Within DFT-r2SCAN, Ca₃Ni₂Si₇ (space group Cmmm, no. 65) is found to have a L* of 76, a CIELAB a* of 6, a CIELAB b* of -1 and a CIELAB chroma of 6. The 189Os Mössbauer spectrum of CsRuOsO6 (space group Imma) was studied in DFT-r2SCAN, where its Os isomer shift relative to a ¹⁸⁹Ir source equals -1.06 mm/s. Li(H₂SeO₃)(HSeO₃) (space group Pc, no. 7) was studied in DFT-r2SCAN, where its me* equals 2.70 m0. BaMgHgBi₂ (space group P3m1, no. 156) was studied in r2SCAN+rVV10, where its ΔHf equals -0.59 eV per atom. Nb₂NiPd (space group P4/mmm, no. 123) was studied in DFT-r2SCAN, where its 400–700 nm absorption cross section per volume of a sphere in water in the small-particle limit equals 14 μm²/μm³ and its 700–1350 nm absorption cross section per volume of a sphere in water in the small-particle limit equals 3.4 μm²/μm³. Within DFT-r2SCAN, RbIn(SO₄)₂ (space group C2/m, no. 12) is found to have a me* of 0.75 m0. Within DFT-r2SCAN, Zr₅S₈ (space group C2/m, no. 12) is found to have an average Bader charge of Zr of 1.96 e and an average Bader charge of S of -1.23 e. Ca₃PdN (space group Pm-3m, no. 221) was studied in DFT-r2SCAN, where its imaginary part of the interband dielectric function at 0.5 eV equals 6.5, its imaginary part of the interband dielectric function at 0.75 eV equals 3.3, its imaginary part of the interband dielectric function at 1 eV equals 2.0, its imaginary part of the interband dielectric function at 1.25 eV equals 1.5, its imaginary part of the interband dielectric function at 1.5 eV equals 2.1 and its imaginary part of the interband dielectric function at 2 eV equals 11. Y₅Ru₂O₁₂ (space group C2/m, no. 12) was studied in DFT-r2SCAN, where its elastic constant C46 equals 8.7 GPa. rutile GeO₂ was studied in r2SCAN + spin-orbit coupling, where its spin splitting of the valence band equals 0.00 meV, its α (VB spin splitting) equals 0.00 eV Å, its spin-orbit-induced spin splitting in the conduction band equals 0.00 meV and its linear spin-splitting coefficient of the conduction band equals 0.00 eV Å. Within DFT-r2SCAN, CaLaPdAg (space group F-43m, no. 216) is found to have a DOS(EF) of 0.65 per eV per atom. Hf2Zr3Rh (space group Cmmm) was studied in DFT-r2SCAN (remark: metallic, and in good metals electrons carry most of the heat), where its Pugh's ratio B/G equals 2.32, its longitudinal sound velocity equals 4.24 km/s, its shear wave velocity equals 2.22 km/s, its average elastic wave velocity vm equals 2.48 km/s, its T_Debye equals 268 K and its minimal lattice thermal conductivity (k_min) equals 0.63 W/(m·K). Within DFT-HSE06, Rb₂S₂ (space group Immm, no. 71) is found to have a calculated Eg of 2.76 eV. Fr₅PdO₂Se (space group P4/mmm, no. 123) was studied in r2SCAN+rVV10, where its Pd-4d N(EF) per eV per Pd atom equals 1.66, its O-2p N(EF) per eV per O atom equals 0.83 and its Se-4p N(EF) per eV per Se atom equals 0.002. CrRh₂Cu (space group P4/mmm, no. 123) was studied in DFT-r2SCAN, where its mean Cr Bader volume equals 9.8 Å3, its mean Rh Bader volume equals 15.8 Å3 and its mean Cu Bader volume equals 11.0 Å3. Ti₂V₄Al₃C₃ (space group C2/c, no. 15) was studied in DFT-r2SCAN, where its mean Ti Bader volume equals 9.7 Å3, its mean V Bader volume equals 10.3 Å3, its mean Al Bader volume equals 18.2 Å3 and its mean C Bader volume equals 11.1 Å3.